Computed values

formula & space group & system & method & volume per atom [Å³ per atom] \\
\hline
Zr$_2$HfTaGe$_4$ & Pmmm & ε$_{biax}$ = +1% in the (010) plane & PBE & 19 \\
GdSBr & P2$_1$/c & - & PBE+U & 27 \\
TaWMoP$_3$ & R3 & - & PBE & 15 \\
CsRbPb2Cl6 & P4/mmm & - & MACE-MPA-0+D3(BJ) (machine-learned potential) & 36 \\